DFT results

DFT-r2SCAN run on La₃Fe₆Si₂Ge in C2/m finished: average bond length from Si to its 6 closest atoms = 2.392 angstrom, average bond length from Ge to its 6 closest atoms = 2.436 angstrom
DFT-r2SCAN run on SiO2 in C2/m finished: average bond length from Si to its 6 closest atoms = 1.780 angstrom
DFT-r2SCAN run on Mn4Fe2SiGe5 in Immm finished: average bond length from Si to its 6 closest atoms = 2.470 angstrom